Compound & Space group & Method & Remark & Result \\
\hline
Fe1 O7 Sr3 Ti1 & No. 107 & r2SCAN+U & has imaginary modes; may be too low, without LO-TO splitting & ω$_{max}$ 827 cm-1 \\
C$_{12}$H$_{16}$Br$_{2}$N$_{2}$Na$_{2}$O$_{7}$S$_{2}$ & No. 5 & r2SCAN+rVV10 & - & ω$_{max}$ 3718 cm-1; highest LO phonon frequency at Γ 3718 cm-1 \\
As1 Ba2 Sb1 Zn1 & No. 11 & r2SCAN+rVV10 & - & ω$_{max}$ 267 cm-1; highest LO phonon frequency at Γ 267 cm-1; centroid of the phonon DOS 105 cm-1; Debye temperature Θ$_{D}$ based on the mean phonon frequency ⟨ω⟩ 201 K; largest gap in the phonon spectrum 69 cm-1; E$_{ZPE}$ 19.5 meV per atom \\
Ca1 Ge1 Mn1 & No. 129 & r2SCAN & may be too low, without LO-TO splitting & ω$_{max}$ 240 cm-1 \\
L12 Pt$_{3}$Zn & - & r2SCAN & - & ω$_{max}$ 216 cm-1; centroid of the phonon DOS 122 cm-1; Debye temperature Θ$_{D}$ based on the mean phonon frequency ⟨ω⟩ 234 K; largest gap in the phonon spectrum 0 cm-1; E$_{ZPE}$ 22.7 meV per atom; c$_{v}$ at 298 K 0.148 J/g·K \\
Ca1 F6 Pd1 & No. 148 & r2SCAN & - & ω$_{max}$ 662 cm-1; highest LO phonon frequency at Γ 662 cm-1; centroid of the phonon DOS 294 cm-1; Debye temperature Θ$_{D}$ based on the mean phonon frequency ⟨ω⟩ 565 K; largest gap in the phonon spectrum 211 cm-1; E$_{ZPE}$ 54.7 meV per atom \\
CaAuAs & P63/mmc & r2SCAN & may be too low, without LO-TO splitting & ω$_{max}$ 229 cm-1 \\
O6 Rh1 Sc3 & No. 148 & r2SCAN & - & ω$_{max}$ 709 cm-1; highest LO phonon frequency at Γ 709 cm-1; centroid of the phonon DOS 380 cm-1; Debye temperature Θ$_{D}$ based on the mean phonon frequency ⟨ω⟩ 728 K; largest gap in the phonon spectrum 0 cm-1; E$_{ZPE}$ 70.6 meV per atom \\